Computed values

Calculations on a free-standing 2D crystal of Hf₄P₂Se₃SCl₂ with PBEsol yield a mixing energy relative to isostructural Hf₂PS₂Cl and Hf₂PSe₂Cl sheets of 3.107 meV per atom.
With PBEsol, we obtain for a free-standing 2D crystal of Hf₄P₂SeS₃Cl₂ a mixing energy relative to isostructural Hf₂PS₂Cl and Hf₂PSe₂Cl sheets of 3.800 meV per atom.